Calculated properties

We ran r2SCAN with HSE06 band edges on RuO$_{2}$ on SiGe(110) (remark: this method failed its lab check) and found that its Schottky barrier height for electrons is 0.91 eV and its Schottky barrier height for holes is 0.12 eV.